1. InGaZnO4 (amorphous), O atom (bonded to 1 In, 1 Ga and 2 Zn; 3.08 Å from the defect) at interstitial H (charge -1; as H on metal; nearest metals Zn at 1.7 Å, Zn at 1.8 Å, Ga at 3.0 Å, Ga at 3.0 Å and Zn at 3.2 Å): DFT (r2SCAN) (remark: not checked against measurements; a learned potential made the glass; usually not the lowest form at this charge; without the cell's charged background, about 0.2 eV higher per unit of positive charge; with the core hole its sign may differ) O 1s BE shift (initial state only) vs. mean O BE of the defect-free film 0.57 eV, O 1s binding energy shift without final-state effects, relative to the same atom in the absence of the defect -0.01 eV
2. amorphous HfO2 with 6.7 OH per 100 Å² of surface, reaction [C4H10O3Si]H* + HfCp(NMe2)3 → [C4H10O3Si]Hf(C5H5)(NMe2)2* + HNMe2 (HfCp(NMe2)3 = (cyclopentadienyl)tris(dimethylamido)hafnium) at a full inhibitor layer of butyltrihydroxysilane (bound by Si(nBu)(OH)3 + OH* → SiC4H11O3* + H2O; 4.2 per nm²), supercell area 1.19 nm², p_gas = 10 Pa: transition-state theory on ωB97M-V//r²SCAN+rVV10 (remark: not checked against measurements; from a constrained structure, not a true saddle; one patch of a glass that a learned potential made; the reference layer relaxed to a lower form; with estimated vibrations) Arrhenius activation energy for reaction from the adsorbed state (250 °C) 0.42 eV, decadic logarithm of the rate coefficient in s⁻¹ for reaction out of the adsorbed state at 250 °C 4.0, base-10 logarithm of the reactive sticking coefficient, 250 °C -6.9
3. CCHCCCH(C)O* on Ru(10-15): rev-vdW-DF2 Bader charge on the adsorbate (net) -2.05 e, work function shift on adsorption at 1 adsorbate per 1.35 nm² -0.03 eV, highest unscaled harmonic adsorbate frequency ω_max 2921 cm-1
4. SiO2/Si0.75Ge0.25(110) interface with the Si0.75Ge0.25 strained to Si, Si dangling bond (backed by three Si, a centre of the Pb family) near the interface, 0.9 Å into the Si0.75Ge0.25 from interface 1, total charge 0, reaction: Si• + H2 → Si-H + H: HSE06 + transition-state theory with a kT/h prefactor (remark: one path at one site in one model; the released atom ends up bonded, not free; the reactants have a lower arrangement; this method missed its lab check) log10(kf/s⁻¹) with zero-point energy correction at 125 °C 2.9, log10(kf/s⁻¹) with zero-point energy correction at 400 °C 7.2
5. gas-phase dissociation RhMe(CO)2 → RhMe(CO) + CO: ωB97M-V//ωB97X-D3(BJ) (remark: not checked against measurements) dissociation energy at 0 K 1.39 eV
6. clean TiN(100) with adsorbed WCl6, 0.86 intact molecules per nm²: vdW-DF2 (remark: the same calculation in r2SCAN+rVV10 missed its lab check; at best metastable, as a reacted form is lower in r2SCAN+rVV10) binding energy to the surface (negative if bound) -3.66 eV
7. gaseous InCl3(OMe2), name: trichloro(dimethyl ether)indium: ωB97M-V//ωB97X-D3(BJ) Cl 3p weight in the hole orbital created by vertical ionization 99 %, root-mean-square orbital radius r_rms of the electron removed by vertical ionization 1.9 angstrom
8. elementary step CH3C(O)2CHC(CH2)O* + * → CH3C(O)2CC(CH2)O* + H* on Mo(111): rev-vdW-DF2 (remark: this method missed its lab check) ETS − EIS, with the adsorbed reactant as initial state 0.86 eV
9. amorphous SiO2 with 4.1 OH per 100 Å² of surface, reaction [C4H9O3P]H* + HfI4 → [C4H9O3P]HfI3* + HI at a full inhibitor layer of butylphosphonic acid (bound by BuPO3H2 + OH* → PC4H10O3* + H2O; 3.4 per nm²), 1.45 nm² supercell: ωB97M-V//r²SCAN+rVV10 (remark: not checked against measurements; a chelated product may be lower; one patch of a glass that a learned potential made; the slab has a lower form) final-state energy with products adsorbed, relative to reactants at infinite separation -2.16 eV, ΔE, separated reactants → separated products -1.51 eV
10. zinc blende BAs, B-site Mg (Mg_B): DFT (r2SCAN) Q_Bader(Mg), q = -1 1.56 e
11. a free-standing (100) film of 6 cation layers cut from non-polar orthorhombic (Pbcn) ZrO2, indexed on a 5.0 × 5.6 × 5.2 Å cell, at +1.5% biaxial strain, bare: r²SCAN+rVV10 (remark: the same calculation in HSE06 missed its lab check; the Pbcn crystal isn't quite a minimum; the k-mesh can miss a band edge) ionization energy from the bulk VBM averaged over both surfaces 7.79 eV
12. reaction Ni(CH2CHCH2)2(g) + AlI3(g) → NiAl(s) + 3 C2H2(g) + 1/2 H2(g) + 3 HI(g): r²SCAN+rVV10//rev-vdW-DF2 (remark: this method missed its lab check, putting depositions too far uphill) ΔE_elec of reaction 8.16 eV, Gibbs free energy of reaction at 200 °C and 1 bar partial pressure of each gas 4.43 eV, Gibbs free energy of reaction at 300 °C and 1 bar partial pressure of each gas 3.78 eV, Gibbs free energy of reaction at 400 °C and 1 bar partial pressure of each gas 3.13 eV
13. a single Ir adatom on Co(0001) under 1.5% of biaxial compression: RPBE (remark: not checked against measurements) lowest hopping diffusion barrier 0.141 eV
14. wurtzite Al0.67Sc0.33N with Ga on 8.33% of the cation sites, (0001) film at +3% biaxial strain, one quasi-random Al28Sc16Ga4N48 cell: DFT (PBEsol) (remark: the same calculation in r2SCAN+rVV10 missed its lab check) ε∞ (E ⊥ c) 5.61, ε∞ (E ∥ c) 6.04
15. aqueous cleavage of the Si-O bond of Si(CH2Cl)(OH)2-OSiH3 (a cluster model of a low-k film or a silane's monolayer) by water, microsolvated by 3 additional waters, in pure water, associative channel: ωB97M-V/C-PCM//B3LYP-D4 (remark: this method missed its lab check; in ωB97M-V/SMD it lies below a neighboring minimum, so is no barrier from that side) Gibbs energy change at 25 °C on going from the separated reactants to transition state 1 (Si-O formation accompanied by 2 H transfers) 94.0 kJ mol⁻¹, G(TS2) − G(separated reactants) for H transfer at 25 °C 83.7 kJ mol⁻¹, ΔG‡ for Si-O bond cleavage via TS3 measured from the separated reactants at 25 °C 78.0 kJ mol⁻¹
16. amorphous In-Ga-Zn-O (In:Ga:Zn = 3:1:2), In atom (bonded to 5 O at 2.01 to 2.27 Å), no defects, quench #5: DFT (r2SCAN) (remark: such values missed their lab check, which had only other elements; a learned potential made the glass) QCC C_Q for In-115 -269 MHz, EFG asymmetry parameter η 0.46